{"compound": "InAl3PAs3", "space_group": "P3m1", "system": "neutral As vacancy defect (VAs) (site 4 of 6), 48-atom cell", "method": "r²SCAN", "average outward breathing displacement of the defect's nearest neighbours [Å]": -0.237, "greatest distance moved by any host atom [Å]": 0.315}
{"compound": "NiB4", "space_group": "R-3m", "method": "r²SCAN", "density of states N(E) averaged over approximately E_F ± 0.2 eV [states/eV per atom]": 0.159}
{"compound": "Cd3S2Te", "space_group": "Imm2", "system": "(100) surface plane, 8.5 Å film", "method": "HISS+SOC", "calculated bandgap [eV]": 2.76}
{"compound": "Li7TaO6", "space_group": "R3", "system": "Na atom occupying a Li lattice site (NaLi) (site 2 of 3), 1 in 14", "method": "PET-OMat-S+D3(BJ) (machine-learned potential)", "energy of substitution [eV]": 1.47}
{"compound": "Be12Au", "space_group": "I4/mmm", "method": "v2-sregTM", "density of states N(E) averaged over approximately E_F ± 0.4 eV [states/eV per atom]": 0.238}
{"compound": "A15 Nb3Sb", "system": "neutral Nb vacancy defect (VNb), 32-atom cell", "method": "r²SCAN", "density of states N(E) averaged over approximately E_F ± 0.4 eV [states/eV per atom]": 0.632}
{"compound": "VW4Ge2Si8", "space_group": "Fmm2", "system": "neutral W vacancy (next to 1 Ge and 9 Si), 45-atom cell", "method": "WC", "density of states N(E) averaged over approximately E_F ± 0.4 eV [states/eV per atom]": 0.261}
{"compound": "LaNi4In6", "space_group": "I-42m", "system": "(100) surface plane, 10.0 Å film", "method": "r2SCAN+rVV10", "density of states N(E) averaged over approximately E_F ± 0.2 eV [states/eV per atom]": 0.701}
{"compound": "Cs2IrCl4Br2", "space_group": "I4/mmm", "method": "DFT-LDA", "net spin moment [μ_B/atom]": 0.11}
{"compound": "NiNb2S4Te2", "space_group": "C2/m", "method": "r2SCAN+D3(BJ)", "calculated bandgap [eV]": 0.00}
{"compound": "InSbSe3", "system": "neutral Se vacancy defect (VSe) (next to 1 In and 2 Sb) in a sheet, 20-atom cell", "method": "GGA-PBEsol", "VBM depth below vacuum [eV]": 4.89}
{"compound": "TiTaSn", "space_group": "I4/mmm", "method": "r²SCAN", "average volume per atom [Å3/atom]": 19.5}
{"compound": "CdHg6SeTeS5", "space_group": "Cm", "method": "GGA-PBEsol", "heat of formation [eV/atom]": -0.24}
{"compound": "ScNbN2", "space_group": "P6_3/mmc", "system": "(11-20) surface plane, 7.6 Å film", "method": "HSE", "remark": "doubtful: the k-points may have missed a band edge, or a crossing of bands", "VBM depth below vacuum [eV]": 3.40}
{"compound": "Pt2PdGe4", "space_group": "R-3m", "method": "MS-PBEl", "remark": "doubtful: it includes the strain energy of another functional's geometry", "heat of formation [eV/atom]": -0.44}
{"compound": "La2Cu3MnGe4", "space_group": "C222", "method": "HISS", "density of states N(E) averaged over approximately E_F ± 0.4 eV [states/eV per atom]": 0.210, "spin polarization P close to the Fermi level [%]": 18.30, "maximum spin magnetic moment on a single atom [μB]": 4.323}
{"compound": "Mg3ZrCu4", "space_group": "R-3m", "method": "GGA-PBEsol", "density of states N(E) averaged over approximately E_F ± 0.2 eV [states/eV per atom]": 0.435, "G_Hill [GPa]": 38.72, "E_Hill [GPa]": 101.4, "elastic modulus C11 [GPa]": 164.1, "elastic modulus C12 [GPa]": 53.67, "elastic modulus C13 [GPa]": 48.33}
{"compound": "GeSi3", "space_group": "P-4m2", "system": "(100) surface plane, 13.6 Å film, hydrogen-capped", "method": "HSE", "conduction band minimum below the vacuum level [eV]": 3.45}
{"compound": "NiVO4", "space_group": "C2/c", "method": "PBEsol+DMFT", "maximum dynamically screened moment of a d shell in the paramagnetic state [μB]": 0.896, "highest instantaneous on-site magnetic moment of the d electrons [μB]": 1.454}
{"compound": "LaIrCoO6", "space_group": "P312", "system": "neutral H at an interstitial site (H_i), 27-atom cell, from the pure elements", "method": "optB88-vdW", "remark": "doubtful: it includes the strain energy of another functional's geometry", "formation energy [eV]": -0.72}
{"compound": "Hf2Sn2S3Se5", "space_group": "P3m1", "system": "Br substituting for Se (site 3 of 5), 1 in 15", "method": "DFT-LDA", "remark": "doubtful", "total spin moment per cell [μB]": 0.408, "maximum spin magnetic moment on a single atom [μB]": 0.071}
{"compound": "La3Pd2Ag", "space_group": "R-3c", "method": "GGA-PBEsol", "density of states N(E) averaged over approximately E_F ± 0.4 eV [states/eV per atom]": 0.897}
{"compound": "AlB6N4P3", "space_group": "R3m", "system": "Ge substituting for B (site 2 of 6), 16.7% Ge", "method": "r²SCAN", "calculated energy of the lowest unoccupied state relative to the highest occupied state [eV]": 0.000}
{"compound": "La2ZnIn", "space_group": "P4/mmm", "system": "(110) surface plane, 13.3 Å film", "method": "vdW-DF2", "work function φ [eV]": 3.50}
{"compound": "MgAgP", "space_group": "F-43m", "system": "(110) surface plane, 4.3 Å film", "method": "TASK", "conduction band minimum below the vacuum level [eV]": 2.45}
{"compound": "Cd2HgSSe2", "space_group": "P3m1", "system": "(11-20) surface plane, 4.3 Å film", "method": "HSE", "specific surface energy [J/m²]": 0.21}
{"compound": "Ga3Al2B3P8", "space_group": "P222", "method": "DD-RSH-CAM", "calculated widest band gap in the vicinity of the Fermi level [eV]": 1.558, "calculated energy of the lowest unoccupied state relative to the highest occupied state [eV]": 1.558}
{"compound": "Co3Ga4", "space_group": "R-3m", "system": "Fe atom occupying a Co lattice site (FeCo) (11-fold site), 1 in 12", "method": "DFT-LDA", "density of states N(E) averaged over approximately E_F ± 0.4 eV [states/eV per atom]": 0.752, "spin polarization P close to the Fermi level [%]": -3.28, "total spin moment per cell [μB]": 0.534, "maximum spin magnetic moment on a single atom [μB]": 0.389}
{"compound": "La4Ti3O12", "space_group": "R-3", "system": "Au substituting for Ti (site 1 of 2), 1 in 6", "method": "rMS-RPBEl", "total spin moment per cell [μB]": 1, "maximum spin magnetic moment on a single atom [μB]": 0.347}
{"compound": "KBa2O6I", "space_group": "R-3", "system": "neutral O vacancy defect (VO), 30-atom cell, from the pure elements", "method": "r2SCAN+rVV10", "remark": "doubtful: it includes the strain energy of another functional's geometry", "formation energy [eV]": 2.86}
{"compound": "Co2AlGe2", "system": "(0001)-oriented film, about 9 Å thick (on the ordered crystal's own axes), with Ga for the outermost Ge", "method": "SCAN+rVV10", "density of states N(E) averaged over approximately E_F ± 0.2 eV [states/eV per atom]": 0.725}
{"compound": "Cs2PdTe2", "space_group": "Pbam", "system": "Ga atom occupying a Pd lattice site (GaPd), 1 in 8", "method": "GGA-PBEsol", "remark": "doubtful: it relaxed to a cell whose proportions differ from the given one's by over 8%", "energy of substitution [eV]": 1.23}